Computed values

a-SiO2 (4.1 OH/nm²), reaction Ru(dmbd)(CO)3 → Ru(dmbd)(CO)2* + CO (Ru(dmbd)(CO)3 = tricarbonyl(2,3-dimethylbutadiene)ruthenium) at a full inhibitor layer of trimethoxy(propyl)silane (bound by Si(nPr)(OMe)3 + H* → SiC5H13O2* + CH4O; 2.8 per nm²), less one molecule per cell,, supercell area 1.45 nm², p_gas = 10 Pa; transition-state theory on r2SCAN+rVV10 (remark: not checked against measurements; from a constrained structure, not a true saddle; one patch of a glass that a learned potential made; the products lie above the transition state; the slab has a lower form; with estimated vibrations); log10 of the forward prefactor in s⁻¹ at 250 °C, with the adsorbed state as the initial state: 11.1; common logarithm of the forward reaction rate coefficient (per second, from the adsorbed state) at 250 °C: -10.2